Computed values

HSE run on TiWHf₂O₈ in Immm (remark: doubtful) finished: calculated energy gap = 0.75 eV
GGA-PBEsol run on Pd₃CoZr₂Ge₃ in Amm2 finished: calculated energy gap = 0.00 eV
HSE run on Ir₆TiMg₅ in Immm finished: calculated energy gap = 0.00 eV
DFT-LDA run on Pb₂O₃ in P2₁/c, (001)-oriented surface, 7.2 Å thick layer finished: calculated energy gap = 0.89 eV
r²SCAN run on zincite (ZnO) finished: calculated energy gap = 1.24 eV; vs measured: band gap 3.3 eV (hexagonal)
HISS+SOC run on Pd₂Ta in Immm, (100)-oriented surface, 7.1 Å thick layer finished: calculated energy gap = 0.00 eV
HSE run on ZnCo₃ in R3̄m, (101̄0)-oriented surface, 4.3 Å thick layer finished: calculated energy gap = 0.00 eV
HISS run on Hf3ZnGa3 in C2/m, (100) surface, 9.5 Å film finished: calculated energy gap = 0.00 eV
HSE run on Y₅AsSb₄ in I4/mmm, (100)-oriented surface, 4.3 Å thick layer finished: calculated energy gap = 1.12 eV
HSE run on KCuO2, (100) film, about 9 Å thick, with Cs for the outermost K finished: calculated energy gap = 2.72 eV
HSE run on NiMoO4 in Cmcm, (110) surface, 14.1 Å film finished: calculated energy gap = 3.06 eV; vs measured: bulk NiMoO4 (C2/m): optical gap 2.81 eV (powder, UV-Vis diffuse reflectance)
r2SCAN+D3(BJ) run on AlTi₂ in Pnma finished: calculated energy gap = 0.00 eV